[r2SCAN] Ba2Pd4AgIn3 in P-4m2: mean Bader basin volume V_Bader of Ba = 26.8 Å³, mean Bader basin volume V_Bader of Pd = 24.9 Å³, mean Bader basin volume V_Bader of Ag = 22.7 Å³, mean Bader basin volume V_Bader of In = 22.6 Å³
[r2SCAN] Ba3Bi2F12 in P1: mean Bader basin volume V_Bader of Ba = 24.0 Å³, mean Bader basin volume V_Bader of Bi = 18.1 Å³, mean Bader basin volume V_Bader of F = 14.8 Å³
[r2SCAN+U] Ba2V5O9 in P4/mmm: mean Bader basin volume V_Bader of Ba = 20.3 Å³, mean Bader basin volume V_Bader of V = 9.0 Å³, mean Bader basin volume V_Bader of O = 11.6 Å³
[r2SCAN] Sc2CoNiAl4 in Amm2: mean Bader basin volume V_Bader of Sc = 11.5 Å³, mean Bader basin volume V_Bader of Co = 27.8 Å³, mean Bader basin volume V_Bader of Ni = 26.6 Å³, mean Bader basin volume V_Bader of Al = 12.2 Å³
[r2SCAN+U] CoNbO4 in C2/m: mean Bader basin volume V_Bader of Co = 7.2 Å³, mean Bader basin volume V_Bader of Nb = 9.7 Å³, mean Bader basin volume V_Bader of O = 13.2 Å³
[r2SCAN+rVV10] SrYAuTe3 in Pnma: mean Bader basin volume V_Bader of Sr = 20.1 Å³, mean Bader basin volume V_Bader of Y = 16.0 Å³, mean Bader basin volume V_Bader of Au = 24.5 Å³, mean Bader basin volume V_Bader of Te = 41.0 Å³
[r2SCAN+rVV10] CsGaSnS4 in P21/m: mean Bader basin volume V_Bader of Cs = 38.6 Å³, mean Bader basin volume V_Bader of Ga = 12.4 Å³, mean Bader basin volume V_Bader of Sn = 18.2 Å³, mean Bader basin volume V_Bader of S = 33.4 Å³
[r2SCAN] ScB9N in R-3m: mean Bader basin volume V_Bader of Sc = 10.3 Å³, mean Bader basin volume V_Bader of B = 7.2 Å³, mean Bader basin volume V_Bader of N = 12.2 Å³
[r2SCAN] Y4MgS5 in I4/m: mean Bader basin volume V_Bader of Y = 15.3 Å³, mean Bader basin volume V_Bader of Mg = 5.8 Å³, mean Bader basin volume V_Bader of S = 27.6 Å³
[r2SCAN] NiPd2Zn3 in P-3m1: mean Bader basin volume V_Bader of Ni = 12.7 Å³, mean Bader basin volume V_Bader of Pd = 16.5 Å³, mean Bader basin volume V_Bader of Zn = 11.2 Å³
[r2SCAN] SrRh2SnP in P4/nmm: mean Bader basin volume V_Bader of Sr = 17.0 Å³, mean Bader basin volume V_Bader of Rh = 20.0 Å³, mean Bader basin volume V_Bader of Sn = 20.9 Å³, mean Bader basin volume V_Bader of P = 17.3 Å³
[r2SCAN] LaSc2Cu6 in P6/mmm: mean Bader basin volume V_Bader of La = 20.2 Å³, mean Bader basin volume V_Bader of Sc = 11.8 Å³, mean Bader basin volume V_Bader of Cu = 18.3 Å³
[r2SCAN+rVV10] Ag2GeTe4 in I-42m: mean Bader basin volume V_Bader of Ag = 24.1 Å³, mean Bader basin volume V_Bader of Ge = 20.6 Å³, mean Bader basin volume V_Bader of Te = 35.7 Å³
[r2SCAN] HfCrMn in Imma: mean Bader basin volume V_Bader of Hf = 15.7 Å³, mean Bader basin volume V_Bader of Cr = 15.4 Å³, mean Bader basin volume V_Bader of Mn = 16.4 Å³
[r2SCAN] NaSiBO4 in P63: mean Bader basin volume V_Bader of Na = 8.2 Å³, mean Bader basin volume V_Bader of Si = 2.7 Å³, mean Bader basin volume V_Bader of B = 1.1 Å³, mean Bader basin volume V_Bader of O = 14.9 Å³
[r2SCAN] ditungsten trinitride (W2N3) in Cm: mean Bader basin volume V_Bader of W = 10.4 Å³, mean Bader basin volume V_Bader of N = 11.2 Å³